Computed values

Crystal & Symmetry & Case & measured & Method & Remark & Surface energy σ [J m⁻²] \\
\hline
In2PSb & #160 & (11-20) face, 8.7 Å film & - & SevenNet-0 (machine-learned potential) & - & 0.3 \\
tetragonal germania & - & (100) face, 15.6 Å film & - & rigid-ion Morse (force field) & - & 2.1 \\
InAl2SbAs2 & #44 & (100) face, 4.2 Å film & - & LDA & - & 0.6 \\
InGaBi2 & #156 & (11-20) face, 9.2 Å film & - & GGA-PBE & doubtful: it includes the strain energy of another functional's geometry & 0.2 \\
KAg2AsO4 & I-42m & (100) surface, 11.8 Å film & - & revPBE+D3(BJ) & doubtful: it includes the strain energy of another functional's geometry & 0.6 \\
Cd2HgS2Te & #156 & (11-20) face, 4.3 Å film & - & GGA-PBEsol & - & 0.2 \\
Nb2W2Mo & #12 & (100) face, 19.4 Å film & - & LDA & - & 3.1 \\
Ni & Fm-3m & (111) surface, 6.1 Å film & Ni (Fm-3m): mean surface energy 1.86 J/m² (in ultra high vacuum or helium) & LDA (VWN) & doubtful: it includes the strain energy of another functional's geometry & 2.5 \\